First-principles data

Crystal  Space group  Functional  Density [g/cm³]  Energy above competing phases [meV/atom]  Cohesive energy [eV/atom]  States at Fermi level [per eV per atom]
Cu1 Ta1  P4/nmm  r2SCAN+rVV10  13.83  60  6.18  0.77